Simulation summary

Formula  Symmetry  Case  experiment  Functional  K_0 [GPa]
tetragonal Ba₂CeCrS₆  P4/mmm  -  -  PET-OMat-S (machine-learned potential)  52
tetragonal N₃Sc₂Y  I4/mmm  -  -  DFT-PBE  177
orthorhombic ZrGeO₄ (zirconium germanate)  Cmmm  -  ZrGeO4 (I41/a): bulk modulus = 238 GPa  DFT-PBEsol  218
rhombohedral ordered AlAs₀.₅Sb₀.₅  R3m  at 2 GPa  -  DFT-PBE  64